crystal; case; method; remark; ¹⁷O quadrupole coupling C_Q (eQV_zz/h) [MHz]
amorphous In-Ga-Zn-O (In:Ga:Zn = 2:2:1); "O atom (bonded to 2 In and 1 Ga; 3.76 Å from the defect) at interstitial H (charge -1; as H on metal; nearest metals In at 1.7 Å, Ga at 2.5 Å, Ga at 2.6 Å, Ga at 3.3 Å and Ga at 3.3 Å)"; LAK on r²SCAN geometries; "such values missed their lab check; a learned potential made the glass; the structure isn't a minimum in HSE06; usually not the lowest form at this charge"; 4.14
amorphous oxide of In and Ga in the atomic ratio 3:1; "O atom (bonded to 4 In; 3.56 Å from the defect) at interstitial H (charge +1; as a hydroxyl; nearest metals In at 2.6 Å, In at 2.7 Å, In at 2.8 Å, Ga at 2.9 Å and In at 3.5 Å)"; HSE06 on r²SCAN geometries; "such values missed their lab check; a learned potential made the glass"; 3.00